Ca₂KCsAs₂ in P4mm | DD-RSH-CAM | calculated bandgap energy 2.22 eV
AlGaCuPt in F4̄3m | HSEsol+SOC | volume per atom 13.6 Å^3/atom
CrMoZrN₃ in Imm2 | PBEsol | unit-cell edge length a 2.890 Å | b 3.616 Å | unit-cell edge length c 11.57 Å | ρ 7.720 g/cm^3 | average nearest-neighbour interatomic distance 1.948 Å
V3Pd2Pt in P4/mmm, +0.8% uniaxial strain along [110] | LDA | N(E) within ~0.2 eV of EF 0.889 states/eV per atom
Pd₂UGe₂ in I4/mmm | MACE-MPA-0 (machine-learned potential) | ΔHf -0.46 eV atom⁻¹
CoGe₂ in C2/m | LDA | calculated bandgap energy 0.00 eV [experimental value: CoGe2 (phase not stated): band gap = 0 eV (metallic, no gap)]
CO₂ in P4₂/mnm, at p = 6 GPa | optB88-vdW (remark: doubtful) | hole conductivity effective mass (directional harmonic mean) 1.966 m0
CuYSi in P4/nmm | TM | N(E) within ~0.2 eV of EF 0.379 states/eV per atom
C₄H₁₂Br₄FeAs in F4̄3m, [001]–[110] shear strain: +3% | r2SCAN+D3(BJ) | magnetization M 0.23 μ_B/atom
K₂CaSe₂ in P3̄m1, (101̄0) biaxial strain, ε = +0.8% | r²SCAN | calculated bandgap energy 2.55 eV
ZnSr₄O₅ in I4 | MACE-MPA-0 (machine-learned potential) | volume per atom 16.3 Å^3/atom
AlGaIn₂P₄ in R3m, (0001) biaxial strain, ε = +0.8% | r²SCAN | (0001) out-of-plane strain -0.397 %